When unstrained GaN (P63mc) is measured, the electronic permittivity is 5.35. When unstrained GaN (hexagonal, P63mc) is measured, the refractive index is 2.4. With r²SCAN, we obtain for wurtzite GaN in P6_3mc, hexagonal (uniaxial strain ∥ [11-20]: +1.5%) a mean high-frequency relative permittivity of 5.458 and an orientationally averaged refractive index in the long-wavelength limit of 2.336.